Simulation summary

PdAs2 (Pa-3) by r²SCAN => mean Bader charge (Pd) -0.11 e, mean Bader charge (As) 0.06 e
orthorhombic La3YP4 (Cmmm) by r²SCAN+rVV10 => mean Bader charge (La) 1.70 e, mean Bader charge (Y) 1.88 e, mean Bader charge (P) -1.75 e